Computed values

rhombohedral ReSSe [R3m] | PBEsol+SOC | electronic density of states near the Fermi level (within about 0.2 eV): 0.691 states/eV per atom | Fermi-surface average of vF: 3.396 10⁵ m/s
TiTaSi4 [F222], -1% biaxial strain in the (010) plane | r²SCAN | electronic density of states near the Fermi level (within about 0.2 eV): 0.242 states/eV per atom | strain energy per atom: 4.793 meV per atom | average of the two in-plane principal stresses (tension taken as positive): -5.343 GPa
trigonal titanium molybdenum carbide TiMoC [P3m1], +2.4% isotropic strain within the (10-10) plane | revPBE (remark: doubtful: the cells may differ in a second way, such as a distortion that only some of them made, so their differences needn't come from the stated change) | electronic density of states near the Fermi level (within about 0.2 eV): 0.493 states/eV per atom | Fermi-surface average of vF: 2.745 10⁵ m/s
orthorhombic zirconium tin selenide ZrSnSe4 [Cmmm] | rev-vdW-DF2 | electronic density of states near the Fermi level (within about 0.2 eV): 0.282 states/eV per atom
tetragonal Sn4C3Ge [P-4m2] | PBE+D3(BJ) | electronic density of states near the Fermi level (within about 0.2 eV): 0.128 states/eV per atom
NbZr2O6 [P-3m1] | r²SCAN+D3(BJ)-ATM (remark: doubtful: the average over energy may be far from the value at the Fermi level itself, and can even change the other way) | electronic density of states near the Fermi level (within about 0.2 eV): 0.673 states/eV per atom
FeNi3B2 [Fmm2], +0.75% biaxial strain in the (100) plane | PBEsol | electronic density of states near the Fermi level (within about 0.2 eV): 0.800 states/eV per atom | electron spin polarization in an energy window around EF: -30.62 % | maximum local spin moment: 2.042 Bohr magnetons
BaFe2P2Br2 [C2/m] | r²SCAN (remark: doubtful) | electronic density of states near the Fermi level (within about 0.2 eV): 0.660 states/eV per atom | electron spin polarization in an energy window around EF: -33.94 %
WN [P63/mmc] | LDA | electronic density of states near the Fermi level (within about 0.2 eV): 0.385 states/eV per atom | Fermi-surface average of vF: 8.329 10⁵ m/s | modulus of rigidity (Hill average): 268.5 GPa | modulus of elasticity (Hill average): 667.2 GPa | E − E(WC-type): -113.9 meV per atom; vs experiment: WN (phase not stated): Young's modulus 390 GPa (single crystal)
bcc Fe | PBEsol | electronic density of states near the Fermi level (within about 0.2 eV): 0.948 states/eV per atom | Fermi-surface average of vF: 4.143 10⁵ m/s | electron spin polarization in an energy window around EF: 45.17 % | modulus of rigidity (Hill average): 103.2 GPa | modulus of elasticity (Hill average): 268.8 GPa | elastic stiffness constant C11: 330.1 GPa; vs experiment: shear modulus 82 GPa (α, 293 K), Young's modulus 197 GPa (refined iron), C11 237 GPa (bcc, 250 K)
B1 ZnTe | LDA | electronic density of states near the Fermi level (within about 0.2 eV): 0.462 states/eV per atom | Fermi-surface average of vF: 6.531 10⁵ m/s | modulus of rigidity (Hill average): 27.13 GPa | modulus of elasticity (Hill average): 72.04 GPa | elastic stiffness constant C11: 131.8 GPa | elastic stiffness constant C12: 38.69 GPa; vs experiment: ZnTe (F-43m): shear modulus 23.5 GPa, Young's modulus 61.1 GPa
IrPtGeSi [P21/m], -3% uniaxial strain along [010] | PBEsol | electronic density of states near the Fermi level (within about 0.2 eV): 0.167 states/eV per atom | strain energy per atom: 8.411 meV per atom | uniaxial stress (tension positive): -5.782 GPa
Cu2PdSn [Fm-3m] | LDA | electronic density of states near the Fermi level (within about 0.2 eV): 0.315 states/eV per atom | Fermi-surface average of vF: 10.12 10⁵ m/s
hexagonal bismuth arsenide BiAs [P6_3/mmc] | PBE (remark: doubtful) | electronic density of states near the Fermi level (within about 0.2 eV): 0.331 states/eV per atom
rhombohedral zirconium molybdenum nitride ZrMoN2 [R-3m] | PBEsol | electronic density of states near the Fermi level (within about 0.2 eV): 0.529 states/eV per atom | Fermi-surface average of vF: 4.955 10⁵ m/s
monoclinic Cu2NI [C2] | PBEsol | electronic density of states near the Fermi level (within about 0.2 eV): 0.687 states/eV per atom | Fermi-surface average of vF: 3.390 10⁵ m/s
trigonal GaBNP [P3m1] | rev-vdW-DF2 | electronic density of states near the Fermi level (within about 0.2 eV): 0.232 states/eV per atom
orthorhombic cobalt gold silicide CoAuSi2 [Pmn2_1], -1.2% strain applied along the [100] axis | PBE | electronic density of states near the Fermi level (within about 0.2 eV): 0.358 states/eV per atom | strain energy per atom: 0.624 meV per atom | uniaxial stress (tension positive): -1.221 GPa
orthorhombic titanium tantalum silicide TiTa2Si6 [C222], uniaxially strained by -3% along [010], zero transverse strain | PBEsol | electronic density of states near the Fermi level (within about 0.2 eV): 0.225 states/eV per atom | strain energy per atom: 16.60 meV per atom | uniaxial stress (tension positive): -12.91 GPa
tetragonal lanthanum manganese aluminum carbide La3Mn3Al2C2 [P-4m2] | PBEsol | electronic density of states near the Fermi level (within about 0.2 eV): 0.812 states/eV per atom | electron spin polarization in an energy window around EF: 16.42 % | maximum local spin moment: 2.716 Bohr magnetons
trigonal cobalt nickel germanide CoNi2Ge6 [P-3m1] | LDA | electronic density of states near the Fermi level (within about 0.2 eV): 0.384 states/eV per atom
trigonal SiBiI [P3m1] | LDA | electronic density of states near the Fermi level (within about 0.2 eV): 0.582 states/eV per atom | Fermi-surface average of vF: 5.512 10⁵ m/s
Cu3Au-type PdCu3 | PBEsol | electronic density of states near the Fermi level (within about 0.2 eV): 0.378 states/eV per atom | Fermi-surface average of vF: 6.927 10⁵ m/s
tetragonal intermetallic NbCu [P4/mmm] | PBE | electronic density of states near the Fermi level (within about 0.2 eV): 0.866 states/eV per atom | Fermi-surface average of vF: 5.300 10⁵ m/s | modulus of rigidity (Hill average): 53.46 GPa | modulus of elasticity (Hill average): 144.5 GPa | elastic stiffness constant C11: 233.4 GPa | elastic stiffness constant C12: 126.5 GPa